When C at the As position (CAs) in Sr3AlAs3 in Cmce is calculated with derived from HSE06, and from the study of a defect (r2SCAN+rVV10, against HSE06's band edges), the ionized C impurity formation energy for E_F at the top of the valence band is 2.59 eV.
When a Na3Ag3W2O6F6(01-15) slab in R-3 is calculated with r2SCAN+rVV10 (remark: perhaps lowered by a distortion), the γ_surf is 0.70 J/m².
When Zr2PbN in P63/mmc is calculated with DFT (r2SCAN), the ΔE_f is -1.11 eV per atom.
When Sc3Tl in Pm-3m is calculated with DFT (r2SCAN), the G-modulus is 42 GPa and the elastic modulus is 105 GPa.
When the (10-11) face of Sr3V2O8 (strontium orthovanadate) in R-3m is calculated with band alignment in G0W0 (on r2SCAN's bands) (remark: about 2.0 eV more on a face of like energy; the crystal distorts in a learned potential), the IP (G0W0, most stable surface) is 6.45 eV and the electron affinity χ at the G_0W_0 level is 0.29 eV.
When SmCoGe in Pnma is calculated with r2SCAN, from the Fermi surface, the average Drude plasma frequency is 1.57 eV.
We ran r2SCAN+rVV10 on CaBi2Ta2O9 in Cmc21 and found that its net spin moment is 0.00 Bohr magnetons per atom.
We ran DFT (r2SCAN) on Lu2NiAg in P4/mmm and found that its B_0 is 90 GPa.